DFT results

Task: estimate the PBEsol result for scandium aluminum nitride (Sc2AlN3) (I4/mmm).
Answer: atomic volume 10.3 Å3/atom